Calculated properties

- amorphous InGaZnO4, Zn atom (neighbours O at 1.87, 1.89 and 1.91 Å; nearest metal Ga at 2.98 Å; 2.7 Å from the defect) at an O vacancy (charge +2; the missing O was bonded to 1 In, 2 Ga and 1 Zn; nearest metals Ga at 2.2 Å, Ga at 2.2 Å, In at 2.3 Å, Zn at 2.7 Å and In at 3.3 Å): DFT (r2SCAN) (remark: such values missed their lab check; a learned potential made the glass) electric quadrupole interaction constant C_Q(⁶⁷Zn) 52.3 MHz, quadrupolar asymmetry parameter η_Q 0.25